Task: estimate the PBEsol+DMFT result for a (001) slab of TiTaB3 in Cmcm (film thickness 7.7 Å).
Answer: largest lasting moment of a d shell in the paramagnet 0.087 μB, largest instantaneous moment of a d shell 1.550 μB and mass enhancement of the quasiparticles 1.041

Task: estimate the PBEsol+DMFT result for an iron atom occupying a platinum lattice site in SnPtO4 in I41md (12.5% Fe substitution).
Answer: largest lasting moment of a d shell in the paramagnet 4.327 μB and largest instantaneous moment of a d shell 4.405 μB

Q: What does PBEsol+DMFT give for the (100) surface of Bi2CuO4 in I4/mmm (3.9 Å film)?
A: The largest lasting moment of a d shell in the paramagnet is 0.059 μB, the largest instantaneous moment of a d shell is 0.479 μB and the mass enhancement of the quasiparticles is 1.018.

Task: estimate the PBEsol+DMFT result for Ti3Au4 in I4/mmm.
Answer: largest lasting moment of a d shell in the paramagnet 0.464 μB and largest instantaneous moment of a d shell 1.699 μB

Task: estimate the PBEsol+DMFT result for Fe2Nb2O7 in C2/m.
Answer: largest lasting moment of a d shell in the paramagnet 3.836 μB and largest instantaneous moment of a d shell 3.861 μB

Q: What does PBEsol+DMFT give for Fe4IrAl5 in P4/mmm?
A: The largest lasting moment of a d shell in the paramagnet is 0.616 μB, the largest instantaneous moment of a d shell is 1.733 μB and the mass enhancement of the quasiparticles is 1.673.

Q: What does PBEsol+DMFT give for a neutral magnesium vacancy in Mg2Rh5NiB2 in P4/mbm (simulation box of 40 atoms)?
A: The largest lasting moment of a d shell in the paramagnet is 0.650 μB and the largest instantaneous moment of a d shell is 1.191 μB.

Task: estimate the PBEsol+DMFT result for the (110) surface of RhPtNi2 in P4mm (7.5 Å film).
Answer: largest lasting moment of a d shell in the paramagnet 0.505 μB, largest instantaneous moment of a d shell 1.299 μB and mass enhancement of the quasiparticles 1.842

Task: estimate the PBEsol+DMFT result for NbW3S5Te3 in P3m1.
Answer: largest lasting moment of a d shell in the paramagnet 0.301 μB and largest instantaneous moment of a d shell 1.727 μB

Q: What does PBEsol+DMFT give for a (010) slab of MnFe5Al6 in Cmmm (film thickness 12.1 Å)?
A: The largest lasting moment of a d shell in the paramagnet is 2.528 μB and the largest instantaneous moment of a d shell is 2.901 μB.

Task: estimate the PBEsol+DMFT result for MnPdPt4 in C2/m (remark: not the ground state).
Answer: largest lasting moment of a d shell in the paramagnet 3.995 μB and largest instantaneous moment of a d shell 4.096 μB

Task: estimate the PBEsol+DMFT result for the (010) surface of Mn2ZrWO8 in Cmmm (10.5 Å film) (remark: not the ground state).
Answer: largest lasting moment of a d shell in the paramagnet 3.916 μB and largest instantaneous moment of a d shell 3.993 μB